DFT results

With r²SCAN+rVV10, we obtain for the (010) ordered InTe₀.₇₅Se₀.₂₅ surface [P2/c, monoclinic] (top layer In₂Te₂, then In₂TeSe) a WF of 4.3 eV.
Calculations on interstitial H in Sr3CaHf4O12 [Pm] with HSE06 yield a (+/-) charge transition level above the VBM of 4.23 eV and a (+/-) charge transition level below the CBM of 1.68 eV.
Calculations on Na₂Ir(OH)₆ [P1̄, triclinic] with r²SCAN+rVV10 yield a magnetic moment of 0.0 μB per atom.
Calculations on N at the S position in orthorhombic palladium disulfide (at the defect's most favorable μ limit) with r²SCAN+rVV10 with HSE06 band edges yield a defect formation energy with EF halfway between the VBM and CBM of 3.15 eV.
Calculations on interstitial Pr in Pr2O2Te [I4/mmm] with r²SCAN with HSE06 band edges (remark: 4f levels left out) yield a (0/-) charge transition level above the VBM of 2.23 eV and a (0/-) charge transition level below the CBM of 0.13 eV.
With r²SCAN, we obtain for the (010) γ0-lithium zinc silicate surface (top layer LiZnO₂, then SiO) an outward displacement of the outermost O atoms relative to the slab centre of -0.13 Å, an outward displacement of the outermost Li atoms relative to the slab centre of -0.23 Å and an outward displacement of the outermost Zn atoms relative to the slab centre of -0.47 Å.
Calculations on Sb8Te9 [R-3m] with r²SCAN+rVV10 yield a nearest-neighbour Sb–Sb distance of 2.91 Å and a nearest-neighbour Sb–Te distance of 3.00 Å.
Calculations on Pb at the Bi position in Bi₁₄Mo₅O₃₆ [C2, monoclinic] (4c position, (x, y, z) = (0.24, 0.0, 0.81), growth chemical potentials minimizing the defect's E_form) with r²SCAN with HSE06 band edges yield a charge-state -1 formation energy (EF at the VB maximum) of 2.17 eV.
Calculations on an interstitial H atom in anti-La2O3-type Mg₃Sb₂ (at the defect's most favorable μ limit) with r²SCAN+rVV10 with HSE06 band edges yield a defect formation energy with EF halfway between the VBM and CBM of 1.62 eV.
With r²SCAN with HSE06 band edges, we obtain for Ni at the Cd position in Ag₂CdSiSe₂S₂ [C2, monoclinic] a luminescence band width at room temperature for capture of a hole by the defect with charge -1 of 0.32 eV.
Calculations on Al vacancy in GaAl7N8 [Cm] (site 4b at 0.33 0.25 0.17) with HSE06 yield an E_ZPL (electron capture, initial charge -2) of 2.33 eV, a Franck–Condon shift for electron capture at charge -2 of 0.81 eV, an average phonon energy for electron capture in charge state -2 of 75 meV, a lower bound on the electron–phonon coupling strength (Huang–Rhys S) for electron capture at defect charge -2 of 10.9, a classical barrier for nonradiative electron capture in the -2 charge state of 0.71 eV and an emission maximum assuming radiative electron capture by a center of charge -2 of 1.52 eV.
With r²SCAN with HSE06 band edges, we obtain for an O-site vacancy in calcium bismuth tantalate [Cmc2₁, orthorhombic] (crystallographic site 4a located at 0, 0.33, 0.43) (remark: further charges may be stable) a luminescence band width at room temperature for capture of a hole by the defect with charge +1 of 0.68 eV.
Calculations on the (110) Ba₃ZrS₅ surface [I4/mcm, tetragonal] (top layer BaS₂, then Ba₂Zr₂S₄, from the bulk band edges) with r²SCAN+rVV10 yield an ionization potential of 4.6 eV.
Calculations on the (101) B31 manganese phosphide surface (top layer P, then P and 2 Mn) with r²SCAN yield a sphere-integrated magnetic moment of the topmost manganese atoms of 3.13 μB.
With HSE06, we obtain for F on O's site in Bi3ScO6 [R-3] (site 18f at 0.02 0.17 0.88) a (+/-) charge transition level above the VBM of 2.78 eV and a (+/-) charge transition level below the CBM of 0.68 eV.
Calculations on the (010) perovskite lanthanum lutetium oxide surface (top layer a half-occupied layer of LaO, then O) with r²SCAN yield a surface energy per unit area of 1.7 J m⁻².
Calculations on N on O's site next to Si on Ge's site in α-quartz GeO2 [P3121] with HSE06 (remark: the host may rearrange around N_O–Si_Ge(+2); shallow levels aren't counted) yield a highest stable charge state of 2 e.
Calculations on an interstitial H atom in K₄GeSe₄ [P4̄3n, cubic] with DD-RSH-CAM (remark: further charges may be stable) yield a (+/-) charge transition level above the VBM of 3.13 eV and a (+/-) charge transition level below the CBM of 1.30 eV.
With r²SCAN with HSE06 band edges, we obtain for Mg on La's site in La3GaO6 [Cmc21] (site 8b at 0.19 0.39 0.04) (remark: further charges may be stable) an E_ZPL (electron capture, initial charge 0) of 4.26 eV, a Franck–Condon shift for electron capture at charge 0 of 1.60 eV, an average phonon energy for electron capture in charge state 0 of 53 meV, a lower bound on the electron–phonon coupling strength (Huang–Rhys S) for electron capture at defect charge 0 of 30.4, a classical barrier for nonradiative electron capture in the 0 charge state of 1.11 eV and an emission maximum assuming radiative electron capture by a center of charge 0 of 2.66 eV.
With r²SCAN with HSE06 band edges, we obtain for N at the O position in aragonite (calcium carbonate) (8d: 0.09, 0.03, 0.82) (remark: further charges may be stable) a (0/-) charge transition level above the VBM of 2.76 eV and a (0/-) charge transition level below the CBM of 3.45 eV.
With r²SCAN with HSE06 band edges, we obtain for N at the O position in wadeite (K₂ZrSi₃O₉) (Wyckoff position 6h (0.48, 0.39, 0.25)) (remark: further charges may be stable) an E_ZPL (electron capture, initial charge 0) of 3.93 eV, a Franck–Condon shift for electron capture at charge 0 of 1.39 eV, an average phonon energy for electron capture in charge state 0 of 89 meV, a lower bound on the electron–phonon coupling strength (Huang–Rhys S) for electron capture at defect charge 0 of 15.7, a classical barrier for nonradiative electron capture in the 0 charge state of 1.15 eV and an emission maximum assuming radiative electron capture by a center of charge 0 of 2.53 eV.
Calculations on a neutral C-site vacancy in V₂GaC MAX phase (in the carbon-rich limit) with r²SCAN yield a defect formation energy of 2.5 eV.
With r²SCAN with HSE06 band edges, we obtain for C at the As position in zinc diarsenide [P4₃2₁2, tetragonal] (Wyckoff site 8b, x = 0.0, y = 0.98, z = 0.87) a (0/-) charge transition level above the VBM of 0.05 eV and a (0/-) charge transition level below the CBM of 1.69 eV.
With r²SCAN with HSE06 band edges, we obtain for an interstitial Na atom in cubic yttrium oxide [Ia3̄, cubic] (at the defect's most favorable μ limit) a defect formation energy with EF halfway between the VBM and CBM of 0.51 eV.